DFT results

HfZr₃V₄Ge₄ [I4mm] | GGA-PBEsol | volume: 16.3 Å³ per atom
ZnHg₄Te₅ [R3m] | HISS | volume: 33.3 Å³ per atom